First-principles data

PET-OMat-S (machine-learned potential) gives α-TiNI [Pmmn] (remark: doubtful: it includes the strain energy of another functional's geometry) a ΔH$_{f}$ of -1.24 eV atom⁻¹.
DFT (PBE) predicts that CuAgIn$_{2}$S$_{4}$ [Ama2, No. 40] (remark: doubtful: it includes the strain energy of another functional's geometry) has a ΔH$_{f}$ of -0.41 eV atom⁻¹.
DFT (PBEsol) gives Y$_{2}$GeSiO$_{7}$ [Cm, No. 8] a ΔH$_{f}$ of -3.02 eV atom⁻¹.
DFT (PBEsol) predicts that Pd$_{2}$Ni$_{5}$IrSi$_{8}$ [Cm, No. 8] has a ΔH$_{f}$ of -0.61 eV atom⁻¹.
PBE+D3(BJ) gives a 2D sheet of Zr$_{3}$TiSe$_{8}$ [Pmm2, No. 25] (1 ML) a ΔH$_{f}$ of -1.06 eV atom⁻¹.
DFT (PBE) predicts that Sn$_{4}$CuAu$_{3}$ [P-3m1, No. 164] has a ΔH$_{f}$ of -0.16 eV atom⁻¹.
DFT-LDA gives barium chloride [P-62m, No. 189] (remark: doubtful: it includes the strain energy of another functional's geometry) a ΔH$_{f}$ of -2.80 eV atom⁻¹. As measured, BaCl2 (Pnma) has a formation enthalpy of -855 kJ/mol, or -2.954 eV/atom (298 K).
DFT (PBEsol) gives HfSiGeN4 [Cm] (remark: doubtful) a ΔH$_{f}$ of -0.81 eV atom⁻¹.